First-principles data

C₁₄H₈N₂O₄ (Pc) by r2SCAN+rVV10 shifted to the HSE06 gap => b-axis refractive index at 589 nm 1.65, index of refraction at 589 nm along a principal axis tilted 14° from a 2.04, n(589 nm) at 25° from c 2.15